DFT results

[HSE06 ΔSCF on HSE06+D3(BJ) geometries] amorphous Al2O3 on single-layer MoS2, O atom (bonded to 1 S at 1.53 Å and 1 Al at 1.87 Å with an angle of 149°; 0.0 Å from the defect's centre; 0.2 Å into the amorphous Al2O3 from the interface) at an O dangling bond (backed by one Al) (charge +1; 0.2 Å into the amorphous Al2O3 from the interface) in a stack (remark: atoms' shifts narrowly missed their lab check; one small model of the interface; atoms move off their sites): core-level O 1s binding-energy shift (relative to the same atom without the defect) = 0.86 eV
[DFT (r2SCAN)] amorphous InGaZnO4 (cooled at 3 K/ps), Ga atom (bonded to 4 O at 1.84 to 1.94 Å), defect-free, quenched sample 4 (remark: such values missed their lab check; a learned potential made the glass): quadrupole coupling C_Q of ⁷¹Ga = 17.1 MHz, field-gradient asymmetry η = 0.46
[HSE06-D3(BJ)//r²SCAN+rVV10] clean Ge(100)-p(2×2) with buckled dimers, reaction SiH4 → SiH3* + H*, 1.28 nm² cell (remark: not checked against measurements): reaction energy (from the separated reactants to the adsorbed products) = -1.61 eV
[PBEsol ΔSCF on r²SCAN+rVV10 geometries] clean Cu(111), Mo atom (bonded to O and 4 Cl, and to Cu of the surface) of intact adsorbed MoOCl4, coverage 1.14 per nm² (remark: not checked against measurements; at best metastable, as a reacted form is lower; less sure for a transition metal in a compound): core-level Mo 3d5/2 binding-energy shift (relative to Mo bonded to O and 4 Cl in gaseous MoOCl4, after adding the adsorbate-free surface's work function) = -5.26 eV
[ωB97X-D3(BJ)] gaseous Mn(MeCp)(CO)3⁺, doublet, cation of: tricarbonyl(methylcyclopentadienyl)manganese: shortest Mn-C distance (center to ligand) = 1.889 Å, longest Mn-C distance (center to ligand) = 2.202 Å, smallest C-Mn-C angle = 89 degrees, largest C-Mn-C angle = 102 degrees, smallest C-Mn-MeCp angle = 120 degrees, largest C-Mn-MeCp angle = 124 degrees
[LDA on r²SCAN+rVV10 geometries] a free-standing (001) film of 8 cation layers cut from polar orthorhombic (Pca21) HfO2, polar axis c, bare, faces named by its polarization as cut (remark: not checked against measurements): energy of the crystal that it was cut from relative to the bulk monoclinic (P21/c) phase = 48.6 meV per cation
[HSE06 on r²SCAN geometries] a-InGaZnO (In:Ga:Zn = 1:3:2), In atom (neighbours O at 1.98, 2.07, 2.11 and 2.11 Å; nearest metal Zn at 3.07 Å; 2.64 Å from the defect) at an O vacancy (charge +1; the missing O was bonded to 1 In, 1 Ga and 2 Zn; nearest metals Ga at 1.6 Å, Zn at 1.8 Å, In at 2.6 Å, Zn at 2.8 Å and Ga at 3.4 Å) (remark: not checked against measurements; a learned potential made the glass; this method's Ga and In couplings were 30 to 70% too small in two measured radicals; the isotropic part lacks core polarization; this form is never the stable one in HSE06): isotropic ¹¹⁵In hyperfine coupling = -28.7 MHz, principal ¹¹⁵In hyperfine value (smallest in size) = -26.2 MHz, principal ¹¹⁵In hyperfine value (middle in size) = -29.6 MHz, principal ¹¹⁵In hyperfine value (largest in size) = -30.2 MHz
[HSE06 (partly with r²SCAN force constants) + T-matrix and Boltzmann transport] wurtzite BeO (space group P63mc), B on Be's site, charge +1, no free-carrier scattering, 1e20 defects/cm³ (remark: the same calculation in r2SCAN missed its lab check on dopants that give free carriers): mean phonon-defect scattering rate from the mass change alone (3 THz) = 0.0019 ns⁻¹, mean phonon-defect scattering rate from the mass change alone (4 THz) = 0.0060 ns⁻¹, mean phonon-defect scattering rate from the mass change alone (6 THz) = 0.034 ns⁻¹, mean phonon-defect scattering rate from the mass change alone (8 THz) = 0.13 ns⁻¹, mean phonon-defect scattering rate from the mass change alone (12 THz) = 1.1 ns⁻¹, mean phonon-defect scattering rate from the mass change alone (16 THz) = 1.1 ns⁻¹
[r²SCAN+rVV10//rev-vdW-DF2] reaction Ti(CH3CH(CH2)CH3)Br3* → Ti(CH3C(CH2)CH3)Br3* + H* on Al-terminated γ-TiAl(110) (remark: this method puts whole depositions too far uphill; the slab's lower magnetic state isn't used): reaction energy (each species adsorbed separately) = 0.18 eV
[HSE06 (relaxed in HSE06)] one H substituting for O in amorphous In-Ga-Zn oxide (In:Ga:Zn = 1:1:2), mean over sites (remark: a learned potential made the glass; not checked against measurements): lowest single-hop barrier (charge +1, from H on metal to a hydroxyl) = 1.23 eV, lowest single-hop barrier (charge +1, H moves among the metals) = 1.79 eV
[DFT (r2SCAN)] Al3Sc (space group Pm-3m), free-standing 1.18 nm thick (111) film, 5 atomic layers, 300 K, current along [1-21] (remark: not checked against measurements): ballistic conductance per width (Fermi level shifted by -0.2 eV) = 5.57 G₀/nm, ballistic conductance per width (Fermi level shifted by -0.1 eV) = 4.97 G₀/nm, ballistic conductance per width (Fermi level shifted by +0.1 eV) = 5.73 G₀/nm, ballistic conductance per width (Fermi level shifted by +0.2 eV) = 6.35 G₀/nm
[DD-r²SCAN] cubic diamond (C), substitutional Be, net spin 3 μB at charge +1 and 2 μB at charge 0 (remark: the spin is unsure; such values missed their lab check): relaxation energy (charge +1, from the geometry of charge 0) = 0.24 eV, Huang Rhys factor (charge +1, from the geometry of charge 0) = 2.3, effective phonon energy (charge +1, along the +1/0 configuration coordinate) = 103 meV, relaxation energy (charge 0, from the geometry of charge +1) = 0.31 eV, Huang Rhys factor (charge 0, from the geometry of charge +1) = 2.4, effective phonon energy (charge 0, along the +1/0 configuration coordinate) = 127 meV
[PBE0-D3(BJ)//ωB97X-D3(BJ)] gas-phase dissociative electron attachment e⁻ + SiH2(NHMe2) → SiH(NHMe2) + H⁻ (remark: not checked against measurements): thermochemical threshold energy at 0 K = 2.59 eV
[rev-vdW-DF2] the reaction NH2NH* → NH2* + NH* on Ir(111) (remark: this method missed its lab check): activation barrier from the adsorbed reactant = 0.65 eV
[rev-vdW-DF2] cyclo[C(CH3)CH2CH2CH2CH2](ads) on Rh(111) (remark: some starts fell apart, so it may be short-lived): net Bader charge on the adsorbate = -0.06 e, work function change on adsorption (one adsorbate per 1.01 nm²) = -0.88 eV, highest harmonic wavenumber of the adsorbate = 2990 cm-1
[harmonic transition-state theory on rev-vdW-DF2] MoO2Br2(a) → MoO2Br(a) + Br(a) on the Mo(110) surface with a preadsorbed oxygen density of 6.2 atoms/nm², 1.12 nm² cell (remark: this method missed its lab check on clean surfaces' barriers; the layer rearranges into a higher form than its reference, and a lower one may exist; it may split as it lands; may be too fast, as any rise to the separated fragments isn't counted): log10 of the forward rate constant in s⁻¹ (200 °C) = 8.6, log10 of the forward rate constant in s⁻¹ (300 °C) = 9.3, log10 of the forward rate constant in s⁻¹ (400 °C) = 9.7
[DFT (r2SCAN)] hexagonal GaN (P63mc) with Ge substituting for 2.78% of the Ga atoms (1.2×10²¹ cm⁻³), periodic array of neutral dopants, at the undoped r2SCAN lattice, no spin-orbit coupling (remark: the same calculation in HSE06 missed its lab check): Fermi level above the valence band edge = 3.591 eV, rise of the absorption edge = 1.453 eV, optical effective mass of the electrons = 0.463 m_e, unscreened plasma energy = 1.91 eV
[ωB97X-D3(BJ)] NbI5 + SiH3N(CH3)2 → Nb(N(CH3)2)I4 + SiH3I (ligand exchange, gas phase): Nb-I distance (reacting bond in the first reactant) = 2.60 Å, Nb-I Mayer bond order (reacting bond in the first reactant) = 1.27, Hirshfeld charge on the Nb in the first reactant = 0.46 e, Si-N distance (reacting bond in the second reactant) = 1.72 Å, Si-N Mayer bond order (reacting bond in the second reactant) = 1.11, Hirshfeld charge on the Si in the second reactant = 0.34 e
[HSE06+D3(BJ)//r²SCAN+rVV10] Ir_6 on Si(111):CH3, one CH3 per outermost Si atom, lowest form found, unreacted with the surface (remark: the same calculation in r2SCAN+rVV10 missed its lab check; a larger cell may hold a lower, longer shape; rests on an intact structure that is metastable against reacting with the surface): binding energy per atom against free atoms (positive if bound) = 3.69 eV, energy to split into adsorbed clusters of 4 and 2 atoms = 4.96 eV
[ωB97M-V/C-PCM//B3LYP-D4 with no outer waters and a literature proton hydration energy] aqueous half-reaction [MoOF4(H2O)] + e⁻ ⇌ [MoOF4(H2O)]⁻ (remark: the same calculation in ωB97M-V/SMD missed its lab check): standard reduction potential vs SHE = 1.29 V
[transition-state theory on r²SCAN+rVV10] H-covered GaN(0001)-(2×2) surface with N adatoms, reaction H* + H* → H2(g) (recombinative desorption) at an adatom and the nearest rest atom (N-H and Ga-H), 1.05 nm² cell (remark: this method missed its lab check on barriers): log10 of the rate constant of crossing the barrier in s⁻¹ (700 °C) = -2.1, log10 of the rate constant of crossing the barrier in s⁻¹ (900 °C) = 0.6, log10 of the rate constant of crossing the barrier in s⁻¹ (1100 °C) = 2.5
[ωB97X-D3(BJ)] gaseous ZnCl(NSi2H6)⁻, doublet, anion of: chloro(disilylamido)zinc: Hirshfeld charge on the Zn atom = 0.14 e, Hirshfeld charge on the Cl atom = -0.46 e, Hirshfeld charge on the disilylamido ligand = -0.68 e, Hirshfeld spin population on the Zn atom = 0.77, Hirshfeld spin population on the Cl atom = 0.08, Hirshfeld spin population on the disilylamido ligand = 0.14
[LDA on r²SCAN+rVV10 geometries] a shorted capacitor of tetragonal (P4mm) PbTiO3 (001) between IrO2-ended SrIrO3(001) electrodes, 17 cation planes thick, ending in PbO, cubic perovskite SrIrO3 strained to fit the film, abrupt single-domain model (remark: the same calculation in r2SCAN+rVV10 missed its lab check; a band edge is near the Fermi level in r2SCAN+rVV10, so carriers may spill into the film; includes any change in the interface's bonding): change in the electron barrier on polarization switching (pointing away from the electrode minus toward it) = 0.95 eV
[DFT (r2SCAN)] (Al, Nb) co-doped monoclinic HfO2 (P21/c) with 3.12% Al and 3.12% Nb on the cation sites, stress-free, one quasi-random Hf30AlNbO64 cell: mean static permittivity (at fixed strain) = 18.2, lowest principal static permittivity (at fixed strain) = 15.0, middle principal static permittivity (at fixed strain) = 18.9, highest principal static permittivity (at fixed strain) = 20.7